DFT results

## clean RuO₂(110) slab, surface O atom (bonded to 2 Ru; level with the surface's top heavy atom; one of 6 alike)
PBEsol ΔSCF on r2SCAN+rVV10 geometries results
O 1s core-level binding energy (CLBE, Fermi-level reference, aligned to one measured peak): 528.88 eV
oxygen 1s core-electron binding energy shift (ΔCEBE) from the same level in the substrate: -0.96 eV

## cyclo[CCHCHCHCHCH]* + * → cyclo[CCCHCHCHCH]* + H* over Ru(0001)
rev-vdW-DF2 results
remark: not checked against measurements
reaction energy for separately adsorbed reactants and products: 0.42 eV

## an O vacancy in amorphous InGaZnO4 of low density (4.75 g/cm³), 168-atom sample no. 1
HISS results
remark: a learned potential made the glass; not checked against measurements
long-range Em from the lowest-energy site in the +2 charge state: 1.67 eV

## splitting of a free MoClBr₄ molecule into neutral MoClBr₃ and Br fragments
PBE0-D3(BJ)//ωB97X-D3(BJ) results
remark: not checked against measurements
bond strength (BDE, 0 K): 1.26 eV

## NiSi (MnP-type), (101) twin boundary, Al on Ni site, one solute atom per 1.01 nm²
RPBE results
remark: not checked against measurements; the solute relaxes over 1 Å off that site
energy change on moving the solute from a substitutional site in bulk NiSi to the most stable segregation site: -1.46 eV

## ZrI₄ adsorbed on the α-cristobalite SiO₂ (101) surface (4.9 single silanols nm⁻²), coverage 0.61 per nm², intact
RPBE-D3//r2SCAN+rVV10 results
remark: the same calculation in r2SCAN+rVV10 missed its lab check
Ead (negative values indicate attraction to the surface): -0.84 eV

## adsorbate-free Rh(111), C atom (bonded to 3 H and N) of intact adsorbed MeNH2, coverage 1.01 per nm²
RPBE ΔSCF on r2SCAN+rVV10 geometries results
remark: not checked against measurements
core-level C 1s binding-energy shift (relative to C bonded to 3 H and N in gaseous MeNH2, after adding the adsorbate-free surface's work function): -0.90 eV

## transition state of the gas-phase oxidative addition Ir(Me-amd)(CO) + NH3 → IrH(Me-amd)(NH2)(CO), singlet path; Me-amd: N,N'-dimethylacetamidinate
ωB97X-D3(BJ) results
bond-breaking N···H distance: 1.51 Å
MBO(N–H) for the breaking bond: 0.36
incipient Ir–N bond distance: 2.06 Å
Mayer bond order (MBO) of the Ir–N bond being formed: 0.69
incipient Ir–H bond distance: 1.60 Å
Mayer bond order (MBO) of the Ir–H bond being formed: 0.72

## Y₃Cu₄Si₄ (space group Immm), r2SCAN structure, axes a < b < c
r2SCAN + spin-orbit coupling results
ρλ along the a axis at constant λ: 21.6 ×10⁻¹⁶ Ω m²
ρλ along the b axis at constant λ: 30.1 ×10⁻¹⁶ Ω m²
ρλ along the c axis at constant λ: 49.9 ×10⁻¹⁶ Ω m²
ρλ product (constant mean free path, from the direction-averaged conductivity): 30.1 ×10⁻¹⁶ Ω m²

## phosphosilicate glass with one P to eight Si (modelled as Si32P4O74), reaction P-O + HF → P-F + H-O of one molecule with one P-O bond, at one 1.58 Å bond picked for a low transition state, with the attacked P bonded to 4 O, and the leaving O to 2 P at an angle of 132° to the bond
rev-vdW-DF2 on r2SCAN+rVV10 geometries results
remark: barely checked against measurements; the glass is a bond-switching model; other bonds change too; probably about 0.2 eV too low, to judge by coupled cluster on molecules; the highest of 3 saddles; the H passes by way of another atom; a higher saddle may lie on the way
transition-state energy relative to the gas-phase molecule and pristine glass: 0.52 eV

## bare CoSi2(111), ending in a Si-Co-Si trilayer, surface Co atom (bonded to 7 Si, and to Al of the adsorbate; 0.6 Å below the adsorbate-free surface's top heavy atom) beside reacted AlMe2Cl (split into CH3AlCl (on Co and Si) and CH3 (on Si)), coverage 0.91 per nm²
PBEsol ΔSCF on r2SCAN+rVV10 geometries results
remark: its lab check passed, but had no case like this; other products may be lower
cobalt 2p3/2 core-electron binding energy shift (ΔCEBE) from the same level in the substrate: -0.03 eV

## hydroxylated monoclinic HfO2(-111), with 2.3 terminal OH and 2.3 bridging OH per nm², surface O atom (bonded to O and 3 Hf; 1.4 Å below the adsorbate-free surface's top heavy atom) beside reacted F2 (split into 2 × F (on Hf)), coverage 0.76 per nm²
r2SCAN ΔSCF on r2SCAN+rVV10 geometries results
remark: its lab check passed, but had no case like this; other products may be lower
initial-state contribution to the O 1s core-level shift relative to the substrate peak: 2.30 eV

## CuAl₂ (space group I4/mcm), Mo substitutional on Al
optB86b-vdW on r2SCAN geometries results
remark: not checked against measurements
defect formation energy of dissolved Mo, chemical potentials fixed by bulk Mo and bulk Al: 0.88 eV

## W adatom on free-standing 1H-phase MoS₂ monolayer under 2% biaxial tension with a top-face and a bottom-face S vacancy placed as close as possible
r2SCAN+rVV10 results
remark: this method missed its lab check
binding strength at the deepest site, measured from the isolated atom (positive if bound): 5.72 eV
ETS (through-sheet penetration, free atom = 0): -3.60 eV
ΔE at the most stable site vs. bulk W: 2.64 eV
transition-state energy for passing through the sheet, relative to bulk W: 4.76 eV
ΔE_min (ref. adatom on pristine sheet): -1.53 eV
saddle-point energy for permeation through the sheet, relative to an adatom on the pristine sheet: 0.59 eV

## GaN, Ge substitutional on N, net spin 1 μB at charge 0 and 0 μB at charge -1
HISS results
remark: such values missed their lab check
vertical optical emission energy, conduction band to defect, charge 0 before capture: 1.25 eV
Franck-Condon photoionization energy for electron release from charge -1: 2.46 eV
vertical emission energy for recombination of a valence band hole with the defect in charge state -1: 1.60 eV
vertical absorption energy for exciting a valence band electron to the defect at charge 0: 2.81 eV

## NH3 adsorbed on Ge(100)-(2×1), with one H on each dimer atom, coverage 0.78 per nm², intact
r2SCAN+rVV10 results
remark: not checked against measurements
Ead (negative values indicate attraction to the surface): -0.27 eV

## a vacancy of W in amorphous W2N, mean over sites
DFT-r2SCAN results
remark: not checked against measurements; a learned potential made the glass; sites were chosen for an easy hop of the host's atom
Em (adjacent W atom into the vacancy): 1.68 eV

## hydroxylated m-ZrO₂(1̄11) surface (4.5 bridging OH/nm²), reaction O-H* + HfCp2Cl2 → O-Hf(C5H5)Cl2* + CpH (HfCp2Cl2 = dichlorobis(cyclopentadienyl)hafnium), 1.33 nm² cell
r2SCAN+rVV10 results
remark: other bonds change too
r(Hf–O) for the bond formed, product structure: 1.89 Å

## Mn substituting for Al at the Σ3 (111)[1-10] symmetric tilt grain boundary in CsCl-type IrAl, one solute atom per 0.62 nm²
DFT-PBEsol results
remark: not checked against measurements
energy change on moving the solute from a substitutional site in bulk IrAl to the most stable segregation site: 0.09 eV

## InP, La substitutional on In, neutral, 1e20 defects/cm³
HSE06 (partly with r2SCAN force constants) + T-matrix and Boltzmann transport results
remark: the same calculation in r2SCAN missed its lab check; from a small supercell, whose images affect the defect strongly
average phonon-defect scattering rate at 0.5 THz due to force-constant changes only: 0.25 ns⁻¹
average phonon-defect scattering rate at 1 THz due to force-constant changes only: 9.7 ns⁻¹
average phonon-defect scattering rate at 1.5 THz due to force-constant changes only: 140 ns⁻¹
average phonon-defect scattering rate at 2 THz due to force-constant changes only: 62 ns⁻¹
average phonon-defect scattering rate at 3 THz due to force-constant changes only: 28 ns⁻¹

## amorphous In2O3, reaction In-O + H2O → In-OH + H-O of one molecule with one In-O bond, at one 2.07 Å bond picked for a low transition state and for a low product, with the attacked In bonded to 5 O, and the leaving O to 3 In at angles of 90° and 143° to the bond
rev-vdW-DF2 on r2SCAN+rVV10 geometries results
remark: not checked against measurements; a learned potential made the glass; other bonds change too; the search is unsure in glasses with a metal
reactant complex energy with respect to the isolated molecule and the empty glass: 0.44 eV

## HfO₂ (orthorhombic, (100) orientation) on SiO₂ (amorphous), O atom (bonded to 1 Si at 1.61 Å and 1 Hf at 2.14 Å with an angle of 125°; 0.7 Å into the amorphous SiO2 from the interface) in a stack
HSE06 ΔSCF results
remark: atoms' shifts narrowly missed their lab check; one small model of the interface; includes this model's interface dipole
ΔBE(O 1s) vs. the o-HfO₂ interior mean: -0.36 eV

## clean Si(001)-2×1, strained by +1.5% in its plane, reaction Sb (second layer) + Si (top layer) → Sb (top layer) + Si (second layer) (direct exchange between the top two layers; the two bonded atoms swap places directly, with no adatom or vacancy to help), 2.44 nm² cell
r2SCAN+rVV10 results
remark: not checked against measurements; a bare dimer is flat rather than buckled in some state; a structure isn't fully relaxed; its electronic state is in doubt; on this stretched face a flat dimer may be lower
reverse reaction barrier measured from an intermediate: 2.14 eV

## gas-phase dissociation Mo(C4H6)(CO)2⁻ → Mo(CO)2⁻ + 1,3-C4H6, ligand: butadiene
ωB97M-V//ωB97X-D3(BJ) results
remark: not checked against measurements
reaction energy for dissociation at 0 K: 3.21 eV